Calculated properties

Q: What does RPBE//rev-vdW-DF2 give for atomic Mo adsorbed on Mo(321) precovered with 5.4 F per nm² (1.11 nm² cell) (remark: the same calculation in rev-vdW-DF2 missed its lab check on clean surfaces)?
A: The formation energy relative to Mo(s) is 1.05 eV and the shift in adsorption energy vs. the clean surface (positive if weaker) is 0.55 eV.

Task: estimate the optB88-vdW//rev-vdW-DF2 result for CCHCHO on the (111) surface of iridium (remark: the same calculation in rev-vdW-DF2 missed its lab check).
Answer: energy of formation from CH<sub>4</sub>(g), H<sub>2</sub>O(g) and H<sub>2</sub>(g) 3.12 eV

Q: What does HSE06 (relaxed in HSE06) give for Cl on O's site in amorphous In-Zn oxide (In:Zn = 2:1) (at an O site originally bonded to Zn at 1.87 Å, In at 2.04 Å, Zn at 2.05 Å, Fermi level at the conduction band minimum, against ½Cl2 and ½O2) (remark: a learned potential made the glass; not checked against measurements; one site in one model)?
A: The E^f (q = +1) is 0.82 eV and the E^f (q = -1) is 2.00 eV.

Q: What does HSE06 give for Cl at an interstitial site in amorphous In-Ga-Zn oxide (In:Ga:Zn = 1:2:1 at. ratio) (form at this site for q = -1: chloride ion, bonds: Cl–In 2.57 Å and Cl–In 2.82 Å, E<sub>C</sub> − E<sub>F</sub> = 0 eV, reference: ½Cl<sub>2</sub>) (remark: a learned potential made the glass; not checked against measurements; one site in one model)?
A: The E^f (q = -1) is -1.10 eV.

Q: What does RPBE//rev-vdW-DF2 give for CH<sub>3</sub>N(CH<sub>2</sub>)CH<sub>2</sub> on the Al/Sc-terminated (111) surface of Al<sub>3</sub>Sc (remark: the same calculation in rev-vdW-DF2 missed its lab check)?
A: The energy of formation from CH<sub>4</sub>(g), NH<sub>3</sub>(g) and H<sub>2</sub>(g) is 3.85 eV.

Q: What does HSE06 give for the N_O defect in a-In-Ga-Zn-O with a cation ratio of In:Ga:Zn = 1:4:1 (for E<sub>F</sub> at the conduction band minimum and ½N<sub>2</sub> and ½O<sub>2</sub> reservoirs, at the oxygen site formerly bound to gallium at 1.83, 1.92 and 2.15 Å) (remark: a learned potential made the glass; not checked against measurements, and a related check on crystals missed; one site in one model)?
A: The E^f (q = -1) is 3.35 eV.

Q: What does r²SCAN+rVV10//rev-vdW-DF2 give for Ti(cyclo[CCHCHCHCHCH]) adsorbed on Al-terminated Al3Ti(110) (remark: the same calculation in rev-vdW-DF2 missed its lab check; may include the slab's own magnetism)?
A: The ΔE<sub>f</sub> (vs. Ti(s), CH<sub>4</sub>(g), H<sub>2</sub>(g)) is 6.36 eV.

Q: What does RPBE//rev-vdW-DF2 give for SiOCH3 adsorbed on Si-terminated HfSi(210) (axes b < c < a) (remark: the same calculation in rev-vdW-DF2 missed its lab check)?
A: The formation energy relative to CH<sub>4</sub>(g), H<sub>2</sub>O(g), SiH<sub>4</sub>(g) and H<sub>2</sub>(g) is 0.78 eV.

Q: What does HSE06 give for F on O's site in amorphous In-Zn oxide (In:Zn = 5:1) (at an O site originally bonded to In at 2.08 Å, In at 2.17 Å, In at 2.28 Å, In at 2.29 Å, Fermi level at the conduction band minimum, against ½F2 and ½O2) (remark: a learned potential made the glass; not checked against measurements; one site in one model)?
A: The E^f (q = +1) is -1.52 eV.

Task: estimate the HISS result for interstitial Cl in amorphous Ga-Zn oxide (Ga:Zn = 2:1) (at a site where it rests at charge -1 as a chloride ion, with Cl bonded to Zn at 2.32 Å, Zn at 2.73 Å, Fermi level at the conduction band minimum, against ½Cl2) (remark: a learned potential made the glass; not checked against measurements; one site in one model).
Answer: E^f (q = -1) -1.97 eV

Task: estimate the r²SCAN+rVV10//rev-vdW-DF2 result for CH2CC adsorbed on Al-terminated RuAl(100) precovered with 1.9 tmm per nm² (1.07 nm² cell, tmm: trimethylenemethane) (remark: the same calculation in rev-vdW-DF2 missed its lab check on clean surfaces).
Answer: ΔE<sub>form</sub> (ref. CH<sub>4</sub>(g) and H<sub>2</sub>(g)) 4.85 eV and shift in adsorption energy vs. the clean surface (positive if weaker) -0.05 eV

Q: What does rev-vdW-DF2 give for Ta(CO)<sub>2</sub> adspecies on the Al termination of Al<sub>3</sub>Ta(110) (remark: this method missed its lab check)?
A: The E<sub>f</sub> (vs. Ta(s), CH<sub>4</sub>(g), H<sub>2</sub>O(g), H<sub>2</sub>(g)) is 3.60 eV.

Q: What does PBEsol on r²SCAN geometries give for a neutral missing titanium atom (VTi) in Ti<sub>5</sub>Si<sub>3</sub> (P6<sub>3</sub>/mcm) (Δμ<sub>i</sub> ≤ 0 and vacancy E<sub>f</sub> ≥ 0 as the only bounds on the rich limits, no limits from other compounds) (remark: not checked against measurements)?
A: The formation energy under Ti-rich conditions is 3.00 eV and the formation energy under Si-rich conditions is 1.66 eV.

Q: What does rev-vdW-DF2 give for RhCl2 on the (211) surface of rhodium (remark: this method missed its lab check)?
A: The ΔE<sub>f</sub> (vs. Rh(s), HCl(g), H<sub>2</sub>(g)) is -2.42 eV.

Task: estimate the r²SCAN result for a V_O centre in the near-interface region of the SiO<sub>2</sub>/4H-SiC(11-20) system (3.0 Å into the amorphous SiO2 from interface 2, at a site bonded to 2 Si, Fermi level at the VBM of 4H-SiC, against O2 molecules) (remark: one site in one model; not checked against measurements).
Answer: defect formation energy E<sub>f</sub> for q = +2 6.48 eV, defect formation energy E<sub>f</sub> for q = +1 6.62 eV and defect formation energy E<sub>f</sub> for q = 0 5.84 eV

Task: estimate the rev-vdW-DF2 result for Si-terminated TiSi(210) (lattice constants b < c < a) with adsorbed CH<sub>2</sub>NH<sub>2</sub> (remark: this method missed its lab check).
Answer: energy of formation from CH<sub>4</sub>(g), NH<sub>3</sub>(g) and H<sub>2</sub>(g) 0.50 eV

Task: estimate the HSE06 (relaxed in HSE06) result for F on O's site in amorphous InGaZnO4 (at an O site originally bonded to Ga at 1.91 Å, In at 2.14 Å, In at 2.26 Å, In at 2.33 Å, Fermi level at the conduction band minimum, against ½F2 and ½O2) (remark: a learned potential made the glass; not checked against measurements; one site in one model).
Answer: E^f (q = +1) -0.87 eV and E^f (q = -1) 1.33 eV

Q: What does optB88-vdW//rev-vdW-DF2 give for SiHI<sub>2</sub> adsorbed on the O-precovered (12.1 nm⁻²), Si-terminated (112) surface of tetragonal MoSi<sub>2</sub> (surface cell area 1.24 nm²) (remark: the same calculation in rev-vdW-DF2 missed its lab check on clean surfaces; the surface itself rearranges; the layer has a lower arrangement that the search missed; may include a further rebuilding of the surface)?
A: The energy of formation from HI(g), SiH<sub>4</sub>(g) and H<sub>2</sub>(g) is -2.31 eV.

Task: estimate the optB88-vdW//rev-vdW-DF2 result for CCHCH<sub>2</sub>CC on the (0001) surface of ruthenium (remark: the same calculation in rev-vdW-DF2 missed its lab check).
Answer: ΔE<sub>form</sub> (ref. CH<sub>4</sub>(g) and H<sub>2</sub>(g)) 4.83 eV

Task: estimate the RPBE//rev-vdW-DF2 result for adsorbed CH<sub>2</sub>C(O)CHCCH on Sc–Si-terminated ScSi(010) (lattice constants ordered c < a < b) (remark: the same calculation in rev-vdW-DF2 missed its lab check).
Answer: energy of formation from CH<sub>4</sub>(g), H<sub>2</sub>O(g) and H<sub>2</sub>(g) 6.36 eV

Task: estimate the r²SCAN result for nitrogen vacancy near the Si<sub>4</sub>O<sub>5</sub>N<sub>2</sub>/Si(001) interface (in a-Si<sub>4</sub>O<sub>5</sub>N<sub>2</sub> 4.1 Å from interface 1, at a site bound to 3 Si, Fermi energy at the Si valence-band edge, against the isolated N<sub>2</sub> molecule) (remark: one site in one model; not checked against measurements).
Answer: defect formation energy E<sub>f</sub> for q = 0 4.88 eV

Q: What does r²SCAN give for an O vacancy near the interface of amorphous Al2O3 on amorphous InGaZnO4 (5.1 Å into the amorphous Al2O3 from interface 1, at a site bonded to 4 Al, Fermi level at the VBM of amorphous InGaZnO4, against O2 molecules) (remark: one site in one model; a nearby site is lower; a lower state of another sort isn't counted; a lower structure may be missing; not checked against measurements)?
A: The defect formation energy E<sub>f</sub> for q = +2 is 1.63 eV.

Q: What does rev-vdW-DF2 give for Al(CH3CH(CH3)O)Cl adsorbed on Al-terminated γ-TiAl(110) (remark: this method missed its lab check)?
A: The formation energy relative to Al(s), CH<sub>4</sub>(g), H<sub>2</sub>O(g), HCl(g) and H<sub>2</sub>(g) is -1.69 eV.

Task: estimate the DD-PBE0 result for F_O in amorphous Ga-Zn oxide (Ga:Zn = 1:2) (on O site, pre-defect bond distances 1.87 Å to Ga and 1.99/2.20/2.21 Å to Zn, E<sub>C</sub> − E<sub>F</sub> = 0, w.r.t. ½F<sub>2</sub> and ½O<sub>2</sub>) (remark: a learned potential made the glass; not checked against measurements; one site in one model).
Answer: E^f (q = +1) 0.04 eV and E^f (q = -1) -0.84 eV

Q: What does optB88-vdW//rev-vdW-DF2 give for Co(NO) adsorbed on Co(0001) (remark: the same calculation in rev-vdW-DF2 missed its lab check; a ligand is bound by another atom than usual)?
A: The E<sub>f</sub> (vs. Co(s), NH<sub>3</sub>(g), H<sub>2</sub>O(g), H<sub>2</sub>(g)) is 2.53 eV.

Task: estimate the RPBE//rev-vdW-DF2 result for SiCl<sub>2</sub>N(CH<sub>3</sub>)<sub>2</sub>/C49-TiSi<sub>2</sub>(021) (Si-terminated, a < c < b) (remark: the same calculation in rev-vdW-DF2 missed its lab check).
Answer: formation energy relative to CH<sub>4</sub>(g), NH<sub>3</sub>(g), SiH<sub>4</sub>(g), HCl(g) and H<sub>2</sub>(g) 0.66 eV

Task: estimate the r²SCAN+rVV10//rev-vdW-DF2 result for CHNH2 adsorbed on Si-terminated CoSi2(111) (remark: the same calculation in rev-vdW-DF2 missed its lab check).
Answer: energy of formation from CH<sub>4</sub>(g), NH<sub>3</sub>(g) and H<sub>2</sub>(g) 1.26 eV

Task: estimate the RPBE//rev-vdW-DF2 result for TiNBr3 adsorbed on N/Ti-terminated TiN(100) (remark: the same calculation in rev-vdW-DF2 missed its lab check).
Answer: E<sub>f</sub> (vs. Ti(s), HBr(g), NH<sub>3</sub>(g), H<sub>2</sub>(g)) -4.97 eV

Q: What does HISS give for an interstitial N2 molecule in amorphous In-Ga-Zn oxide (In:Ga:Zn = 2:1:3) (mean over sites beside voids, Fermi level at the conduction band minimum, against N2 gas) (remark: a learned potential made the glass; not checked against measurements; without dispersion)?
A: The E^f (q = 0) is 1.69 eV.

Task: estimate the r²SCAN result for the Cl_O defect in a-In-Ga-Zn-O with a cation ratio of In:Ga:Zn = 4:1:1 (fourfold oxygen site, In–O bonds of 2.12, 2.15, 2.17 and 2.20 Å before substitution, ε<sub>F</sub> at the CBM, ½Cl<sub>2</sub> and ½O<sub>2</sub> as references) (remark: a learned potential made the glass; not checked against measurements; one site in one model).
Answer: E^f (q = +1) 1.65 eV

Task: estimate the optB88-vdW//rev-vdW-DF2 result for atomic C adsorbed on Ni/Si-terminated NiSi(010) (axes b < a < c) (remark: the same calculation in rev-vdW-DF2 missed its lab check).
Answer: ΔE<sub>form</sub> (ref. CH<sub>4</sub>(g) and H<sub>2</sub>(g)) 1.79 eV

Task: estimate the HSE06 result for O at an interstitial site in amorphous In-Ga-Zn oxide (In:Ga:Zn = 4:2:3 at. ratio) (at a site where it rests at charge 0 as a peroxide ion, with O bonded to Ga at 1.96 Å, Zn at 2.07 Å, and O bonded to Zn at 2.19 Å, In at 2.29 Å, In at 2.37 Å, Fermi level at the conduction band minimum, against ½O2) (remark: a learned potential made the glass; not checked against measurements, and a related check on crystals missed; a single hole may be bound too weakly; one site in one model).
Answer: E^f (q = -1) 1.02 eV